First-principles data

ZrMoS4 (Pmma, orthorhombic) by PBE+D3(BJ) => lattice constant a 11.82 Å, lattice constant b 3.312 Å, lattice constant c 5.860 Å
GaBAsN (Cm, monoclinic) by PBEsol => mean distance from N to its nearest neighbour 1.566 Å, mean distance from As to its nearest neighbour 2.146 Å